First-principles data

[r2SCAN] VCoRhGe (space group I-4m2): 4s-projected electron count per Ge site in the occupied bands = 1.4, centre of gravity of the occupied Ge 4s states with respect to the Fermi energy = -10.36 eV, 4p-projected electron count per Ge site in the occupied bands = 3.1, centre of gravity of the occupied Ge 4p states with respect to the Fermi energy = -4.75 eV
[r2SCAN+rVV10] Cs2AlCl5 (space group P21/c): 5p-projected electron count per Cs site in the occupied bands = 6.0, cesium 5p band centre (filled states only, valence band top at zero) = -6.42 eV, 3p-projected electron count per Al site in the occupied bands = 1.5, 3p-projected electron count per Cl site in the occupied bands = 5.6, chlorine 3p band centre (filled states only, valence band top at zero) = -2.01 eV
[r2SCAN] HfMnRh4Zn2 (space group P4/mmm): 3d-projected electron count per Zn site in the occupied bands = 10, centre of gravity of the occupied Zn 3d states with respect to the Fermi energy = -6.90 eV
[r2SCAN] Li3Ac2InPb4 (space group P-4m2): 6d-projected electron count per Ac site in the occupied bands = 2.1, centre of gravity of the occupied Ac 6d states with respect to the Fermi energy = -2.31 eV, 5f-projected electron count per Ac site in the occupied bands = 0.4, centre of gravity of the occupied Ac 5f states with respect to the Fermi energy = -2.95 eV, 5s-projected electron count per In site in the occupied bands = 1.1, centre of gravity of the occupied In 5s states with respect to the Fermi energy = -6.04 eV
[r2SCAN] CrFeCoGe (space group Imm2): 4s-projected electron count per Ge site in the occupied bands = 1.4, centre of gravity of the occupied Ge 4s states with respect to the Fermi energy = -10.13 eV, 4p-projected electron count per Ge site in the occupied bands = 3.2, centre of gravity of the occupied Ge 4p states with respect to the Fermi energy = -4.67 eV
[r2SCAN] BaMnAgP (space group P4/nmm): 3p-projected electron count per P site in the occupied bands = 4.5, centre of gravity of the occupied P 3p states with respect to the Fermi energy = -3.83 eV
[r2SCAN] La3Pd8Au (space group R3m): 5d-projected electron count per La site in the occupied bands = 2.1, centre of gravity of the occupied La 5d states with respect to the Fermi energy = -2.95 eV, 4f-projected electron count per La site in the occupied bands = 0.2, centre of gravity of the occupied La 4f states with respect to the Fermi energy = -2.46 eV, 4d-projected electron count per Pd site in the occupied bands = 9.3, centre of gravity of the occupied Pd 4d states with respect to the Fermi energy = -2.92 eV
[r2SCAN] MgPd9Ga2 (space group P4/mmm): 4d-projected electron count per Pd site in the occupied bands = 9.3, centre of gravity of the occupied Pd 4d states with respect to the Fermi energy = -2.65 eV, 4s-projected electron count per Ga site in the occupied bands = 1.2, centre of gravity of the occupied Ga 4s states with respect to the Fermi energy = -6.42 eV, 4p-projected electron count per Ga site in the occupied bands = 2.0, centre of gravity of the occupied Ga 4p states with respect to the Fermi energy = -3.84 eV